With PET-OMat-S (machine-learned potential), we obtain for trigonal TaTiSn₂C₄ (P3m1) a G_Hill of 48.93 GPa, an E_VRH of 131.4 GPa, a second-order elastic constant C11 of 242.6 GPa, a second-order elastic constant C12 of 104.5 GPa, a second-order elastic constant C13 of 80.56 GPa and a second-order elastic constant C33 of 241.7 GPa.
Calculations on hexagonal TiNiGa (P-62m) with r²SCAN+SOC yield an electronic DOS in a window of about ±0.2 eV centered on the Fermi energy of 0.570 states/eV per atom.
With MACE-MPA-0 (machine-learned potential), we obtain for monoclinic Li₂PbGeTe₂SSe (Cm) an isotropic aggregate V_S of 1.412 km s⁻¹ and an elastic-constant Debye temperature T_D of 154.7 K.
With hybrid DFT (HSE06), we obtain for rhombohedral Ta₂SiC (R-3m) (on the lattice of Ta2GaC) a theoretical E_gap of 0.00 eV.
With DFT (PBEsol), we obtain for RbInSnBr6 (P312) a mean high-frequency relative permittivity of 3.566 and a direction-averaged n(0) of 1.888.
Calculations on rhombohedral ordered Cd₀.₇₅Mg₀.₂₅Se (R3m) with hybrid DFT (HSE06) yield a ρ_calc of 4.963 g/cm^3, an average nearest-neighbor distance ⟨d_NN⟩ of 2.628 angstrom, an a-axis lattice constant of 4.313 angstrom, a lattice constant c of 42.20 angstrom and a Mg-site bond length averaged over the 4 nearest neighbours of 2.600 angstrom.
Calculations on SrCdCu4O6 (Pmm2) (+2.4% biaxial strain in the (001) plane) with DFT (r2SCAN) yield a lowest optical-branch frequency at the BZ center (negative for an imaginary mode) of 53.01 cm⁻¹.
Calculations on In5AlP4As2 (P3m1) (+2.4% biaxial strain in the (0001) plane) with SCAN yield a theoretical E_gap of 0.69 eV.
With DFT (LDA), we obtain for Ni4Zn3Al (I4/mmm) a V/N of 11.2 A^3/atom.
Calculations on Mg2ZnCdSe4 (Cm) (+3% biaxial strain in the (010) plane) with DFT (LDA) yield a strain-induced change in total energy of 12.95 meV per atom and an average in-plane normal stress (+ tensile, − compressive) of 2.723 GPa.
With DFT (LDA), we obtain for trigonal PdAuNiSn (P3m1) a V/N of 17.2 A^3/atom.
With rVV10, we obtain for hexagonal HfSTe (P6₃mc) a ΔE_f of -1.21 eV per atom.